Calculated properties

r2SCAN+rVV10 gives CdP2 in P43212, tetragonal a net moment of 0.00 μB/atom.